{"formula": "monoclinic Cu2SiSe3", "sg": "Cc", "xc": "PBEsol", "remark": "doubtful: it relaxed to a cell whose proportions differ from the given one's by over 8%", "threshold energy for strong absorption (10 per micrometer) [eV]": 1.229, "reflectance (589 nm) [%]": 34.50, "n at 589 nm": 3.521, "589 nm extinction coefficient": 1.030, "n at 193 nm": 2.091, "193 nm extinction coefficient": 2.115}
{"formula": "hexagonal ZnCdMgSe3", "sg": "P6_3mc", "xc": "TASK", "threshold energy for strong absorption (10 per micrometer) [eV]": 3.910, "reflectance (589 nm) [%]": 14.52, "n at 589 nm": 2.231, "589 nm extinction coefficient": 0.000, "n at 193 nm": 2.255, "193 nm extinction coefficient": 1.225}
{"formula": "tetragonal ordered Sn0.625Ge0.375O", "sg": "I4mm", "case": "on the lattice of Pb5Ge3O8", "xc": "mBJ", "threshold energy for strong absorption (10 per micrometer) [eV]": 3.010, "reflectance (589 nm) [%]": 20.52, "n at 589 nm": 2.656, "589 nm extinction coefficient": 0.008, "n at 193 nm": 1.379, "193 nm extinction coefficient": 1.292}
{"formula": "orthorhombic Hf2PbSrO6", "sg": "Imm2", "case": "+0.75% biaxial strain in the (100) plane", "xc": "r2SCAN", "threshold energy for strong absorption (10 per micrometer) [eV]": 4.423, "reflectance (589 nm) [%]": 15.20, "n at 589 nm": 2.278, "589 nm extinction coefficient": 0.000, "n at 193 nm": 2.571, "193 nm extinction coefficient": 1.381}